First-principles data

Cl1 Mg2 N1 (space group R-3m), sheared by +1.5% between the [11-20] and [1-100] axes / DFT (LDA) / m_e* 0.23 m0
periclase (MgO) / r2SCAN+rVV10 / m_e* 0.37 m0
InGa2AlO6 (space group R3), +1% uniaxial strain along [1-100] / DFT (PBEsol) / m_e* 0.24 m0
Ge1 Hf1 O8 Si2 (space group I-4m2) / DFT (PBE) / m_e* 0.37 m0
In1 O4 Sc1 Zn1 (space group R3m), ε_biax = +1.6% in the (11-20) plane / DFT (PBEsol) / m_e* 0.25 m0
Al1 Ga1 In2 O6 (space group R3) / RPBE / m_e* 0.22 m0
O2 Zr1 (space group P4₂/nmc), sheared by +1.12% between the [110] and [001] axes / DFT (PBE) / m_e* 0.81 m0
Ge1 Mg2 O6 Ti1 (space group R3) / DFT (PBEsol) / m_e* 1.35 m0
Cd2 Mg1 O6 Zn3 (space group Cm) / DFT (LDA) / m_e* 0.11 m0
O9 Te1 W2 (space group Cm) / DFT (PBE) / m_e* 0.55 m0
Ba2LaTaO6 (space group R-3), +4.5% biaxial strain in the (0001) plane / DFT (PBE) / m_e* 0.72 m0
In1 N2 Sc1 (space group P4/mmm) / DFT (PBE) / m_e* 0.11 m0
Al2 Ga1 In1 O6 (space group P-3m1) / DFT (PBEsol) / m_e* 0.28 m0
Ge2 O3 (space group Cmcm) / rev-vdW-DF2 / m_e* 0.83 m0
Ge4 S3 Se1 (space group Pm) / DFT (r2SCAN) / m_e* 0.26 m0
Al1 Ga2 N3 (space group P3m1), under 12 GPa pressure / GLLB-SC / m_e* 0.28 m0
TiO₂ (anatase) / DFT (PBEsol) / m_e* 0.57 m0 [experimental value: electron mass 1 m_e (anatase, single crystal)]
Ga5P2As2Sb (space group Cm), -3% biaxial strain in the (001) plane / DFT (PBEsol) / m_e* 0.15 m0
Al1 Ge2 O6 Ta1 (space group Fm-3m) / DFT (PBE) / m_e* 0.28 m0
Hf1 O8 Si1 Zr2 (space group Pmm2) / r2SCAN+rVV10 / m_e* 0.43 m0
F1 H6 P1 Si1, 2D form / DFT (PBEsol) / m_e* 0.48 m0
Ba2 Cs1 I2 P1 (space group P-6m2) / PBE+D3 / m_e* 0.32 m0
K2 O7 Zn6 (space group P4₂/mnm), ε_biax = +1.5% in the (100) plane / DFT (PBEsol) / m_e* 0.22 m0
C4 Sn3 Zr1 (space group P-43m), under uniaxial strain of +1% in the [001] direction / DFT (PBEsol) / m_e* 0.39 m0
Al1 As4 Ga1 In2 (space group P3m1), under 6 GPa pressure / DFT (PBEsol) / m_e* 0.05 m0
lisitsynite (KBSi₂O₆), under 3 GPa pressure / DFT (r2SCAN) / m_e* 0.52 m0
WMoS4 (space group Pmma), at 4 GPa / r2SCAN+rVV10 / m_e* 0.57 m0
BaSr2Sn3O9 (space group P4/mmm), +3% biaxial strain in the (001) plane, other dimensions held / DFT (PBEsol) / m_e* 0.14 m0
La2 N2 S2 Zr1 (space group P-6m2) / DFT (PBEsol) (remark: doubtful: the gap is so narrow that the bands may be inverted) / m_e* 0.20 m0
C2 Ca1 O6 Sr1 (space group Pmc2₁) / DFT (PBEsol) / m_e* 1.04 m0
O9 Pb3 Ti2 Zr1 (space group P4mm), ε_biax = +1.5% in the (001) plane / DFT (PBE) / m_e* 0.93 m0
Pb2TiSnO6 (space group Pmm2), +0.75% biaxial strain in the (001) plane / DFT (LDA) / m_e* 0.66 m0